Crystal  System  Method  Remark  O 1s BE shift (initial state only) vs. mean O BE of the defect-free film [eV]  ΔE_B(O 1s, initial state) with respect to the same site in the defect-free cell [eV]
low-density a-InGaZnO₄ model with ρ = 5.53 g·cm⁻³  O atom (bonded to 1 In, 1 Ga and 1 Zn; 2.77 Å from the defect) at an O vacancy holding one H (charge -1; as H on metal; the missing O was bonded to 3 In and 1 Ga; nearest metals Zn at 1.4 Å, In at 1.8 Å, In at 2.3 Å, Ga at 3.0 Å and Ga at 3.5 Å)  r2SCAN  not checked against measurements; a learned potential made the glass; metals trap two of the electrons, and in HSE06 such forms are almost never as stable as charge +1; includes a lasting rearrangement of the glass; without the cell's charged background, about 0.2 eV higher per unit of positive charge; with the core hole its sign may differ  -0.43  0.10